{"formula": "initially bare monoclinic HfO2(-111), then modified (O replaced by 2 Cl: 0.8 per nm²)", "case": "recoil ejection of Cl from the surface, kick along the outward normal to the Cl atom, which has 2 Cl-Hf bonds to the surface and lies 0.20 Å below the highest atom, 1.31 nm² cell at 0 K, one trajectory after a recoil of 6.731 eV", "xc": "r2SCAN molecular dynamics", "remark": "the fragment may still share charge with the slab where its flight was stopped", "surface-normal KE of Cl (t = 8.86 fs) [eV]": 6.07, "surface-normal KE of Cl (t = 18.65 fs) [eV]": 4.94, "surface-normal KE of Cl (t = 27.64 fs) [eV]": 4.09, "surface-normal KE of Cl (t = 39.58 fs) [eV]": 3.29, "surface-normal KE of Cl (t = 52.81 fs) [eV]": 2.69, "surface-normal KE of Cl (t = 64.81 fs) [eV]": 2.32}
{"formula": "initially adsorbate-free Cu(110) slab with Cl added at an areal density of 2.8 nm⁻²", "case": "recoil ejection of Cl from the surface, kick along the outward normal to the Cl atom, which has 2 Cl-Cu bonds to the surface and is outermost, 0.72 nm² cell at 0 K, one trajectory after a recoil of 4.061 eV", "xc": "r2SCAN molecular dynamics", "surface-normal KE of Cl (t = 13 fs) [eV]": 3.22, "surface-normal KE of Cl (t = 24.46 fs) [eV]": 2.32, "surface-normal KE of Cl (t = 41.22 fs) [eV]": 1.45, "surface-normal KE of Cl (t = 62.52 fs) [eV]": 0.90, "surface-normal KE of Cl (t = 84.13 fs) [eV]": 0.63, "surface-normal KE of Cl (t = 115.39 fs) [eV]": 0.44}
{"formula": "initially bare TiN(100), then modified (N replaced by 3 Cl: 1.4 per nm²)", "case": "recoil ejection of Cl from the surface, kick along the outward normal to the Cl atom, which has 1 Cl-Ti bond to the surface and is outermost, 0.71 nm² cell at 0 K, one trajectory after a recoil of 4.37 eV", "xc": "r2SCAN molecular dynamics", "remark": "the fragment may still share charge with the slab where its flight was stopped", "surface-normal KE of Cl (t = 10.64 fs) [eV]": 3.66, "surface-normal KE of Cl (t = 23.6 fs) [eV]": 2.62, "surface-normal KE of Cl (t = 39.05 fs) [eV]": 1.83, "surface-normal KE of Cl (t = 55.89 fs) [eV]": 1.39, "surface-normal KE of Cl (t = 72.73 fs) [eV]": 1.17}
{"formula": "Cl-terminated Si0.5Ge0.5(100)-(2×1) (one Cl per dimer atom)", "case": "recoil ejection of Cl from the surface, kick 50° from the outward normal at a random open azimuth to the Cl atom, which has 1 Cl-Ge bond to the surface and is outermost, 1.22 nm² cell at 0 K, one trajectory after a recoil of 5.251 eV", "xc": "r2SCAN molecular dynamics", "surface-normal KE of Cl (t = 16.89 fs) [eV]": 1.38, "surface-normal KE of Cl (t = 39.75 fs) [eV]": 0.53, "surface-normal KE of Cl (t = 69.73 fs) [eV]": 0.47, "surface-normal KE of Cl (t = 102.16 fs) [eV]": 0.40}
{"formula": "initially adsorbate-free W(110) slab with Cl added at an areal density of 1.2 nm⁻²", "case": "recoil ejection of Cl from the surface, kick along the outward normal to the Cl atom, which has 3 Cl-W bonds to the surface and is outermost, 0.85 nm² cell at 0 K, one trajectory after a recoil of 4.43 eV", "xc": "r2SCAN molecular dynamics", "surface-normal KE of Cl (t = 10.55 fs) [eV]": 3.79, "surface-normal KE of Cl (t = 23.26 fs) [eV]": 2.71, "surface-normal KE of Cl (t = 38.57 fs) [eV]": 1.79, "surface-normal KE of Cl (t = 54.12 fs) [eV]": 1.22, "surface-normal KE of Cl (t = 77.09 fs) [eV]": 0.79, "surface-normal KE of Cl (t = 103.72 fs) [eV]": 0.61}
{"formula": "(100)-oriented Si (2×1 reconstruction, starting termination of one H per dimer atom, subsequent HCl uptake of 3.4 nm⁻²)", "case": "recoil ejection of Cl from the surface, kick along the outward normal to the Cl atom, which has 1 Cl-Si bond to the surface and is outermost, 1.18 nm² cell at 0 K, one trajectory after a recoil of 4.685 eV", "xc": "r2SCAN molecular dynamics", "surface-normal KE of Cl (t = 10.31 fs) [eV]": 4.06, "surface-normal KE of Cl (t = 22.53 fs) [eV]": 2.82, "surface-normal KE of Cl (t = 37.93 fs) [eV]": 1.48, "surface-normal KE of Cl (t = 59.93 fs) [eV]": 0.27, "surface-normal KE of Cl (t = 136.93 fs) [eV]": 0.01}
{"formula": "α-quartz SiO2(0001) with 9.7 geminal silanols per nm², then modified (OH replaced by Cl: 0.7 per nm²)", "case": "recoil ejection of Cl from the surface, kick along the outward normal to the Cl atom, which has 1 Cl-Si bond to the surface and is outermost, 1.44 nm² cell at 0 K, one trajectory after a recoil of 6.31 eV", "xc": "r2SCAN molecular dynamics", "surface-normal KE of Cl (t = 8.8 fs) [eV]": 5.41, "surface-normal KE of Cl (t = 19.3 fs) [eV]": 3.90, "surface-normal KE of Cl (t = 31.3 fs) [eV]": 2.62, "surface-normal KE of Cl (t = 46.3 fs) [eV]": 1.69, "surface-normal KE of Cl (t = 64.3 fs) [eV]": 1.16, "surface-normal KE of Cl (t = 85.3 fs) [eV]": 0.86}